Computed values

a single Mo adatom on Cu(100) with Sb in a quarter of its top layer by RPBE (remark: the same calculation in r2SCAN+rVV10 missed its lab check on metal adatoms; the adatom is metastable, as it's lower once it enters or rearranges the surface; the added element's arrangement is assumed) → adatom adsorption energy E$_{ads}$ (gas-phase atom as zero, negative if bound) -1.869 eV
individual Mo adatom on Ru(0001) in the presence of 0.25 ML of coadsorbed C by RPBE (remark: the same calculation in r2SCAN+rVV10 missed its lab check on metal adatoms; the added element's arrangement is assumed) → adatom adsorption energy E$_{ads}$ (gas-phase atom as zero, negative if bound) -4.447 eV
single Cu adatom on the W_0.75Sn_0.25 top layer of W(110) by PBEsol (remark: the same calculation in r2SCAN+rVV10 missed its lab check on metal adatoms; the added element's arrangement is assumed) → adatom adsorption energy E$_{ads}$ (gas-phase atom as zero, negative if bound) -3.598 eV
lone Ag adatom on the bare (010) face of NiSi (space group No. 62 in the Pnma setting, b shortest) by RPBE (remark: the same calculation in r2SCAN+rVV10 missed its lab check on metal adatoms; the thin slab distorts; the surface is metastable, as it has a lower form) → adatom adsorption energy E$_{ads}$ (gas-phase atom as zero, negative if bound) -2.174 eV
titanium adatom on cobalt (0001) by RPBE (remark: the same calculation in r2SCAN+rVV10 missed its lab check on metal adatoms) → adatom adsorption energy E$_{ads}$ (gas-phase atom as zero, negative if bound) -4.792 eV
a single Mo adatom on Mo(110) with Pb in a quarter of its top layer by RPBE (remark: the same calculation in r2SCAN+rVV10 missed its lab check on metal adatoms; the adatom is metastable, as it's lower once it enters or rearranges the surface; the added element's arrangement is assumed) → adatom adsorption energy E$_{ads}$ (gas-phase atom as zero, negative if bound) -3.952 eV
single Mo atom adsorbed on a pseudomorphic Rh bilayer on Ir(111) by RPBE (remark: the same calculation in r2SCAN+rVV10 missed its lab check on metal adatoms; the added element's arrangement is assumed) → adatom adsorption energy E$_{ads}$ (gas-phase atom as zero, negative if bound) -4.712 eV